## La$_{2}$Sc$_{4}$InGa$_{5}$ in No. 139
WC results
remark: doubtful: it includes the strain energy of another functional's geometry
formation energy referenced to the P4/mmm phases of LaSc$_{2}$In$_{3}$ and LaSc$_{2}$Ga$_{3}$: 13.14 meV atom⁻¹